1. the reactant complex of the gas-phase protolysis BBr2OCH3 + CH3OH → BBr(OCH3)2 + HBr, singlet: ωB97X-D3(BJ) r_H–Br (bond formed during the reaction) 2.80 Å, MBO of the H–Br bond that forms in the reaction 0.00
2. gas-phase TS for protolytic formation of TaBrCl$_4$ from TaBr$_2$Cl$_3$ and HCl with release of HBr, on the singlet potential energy surface: ωB97X-D3(BJ) bond-forming H···Br distance 1.66 Å, Mayer's bond order for the nascent hydrogen-bromine bond 0.50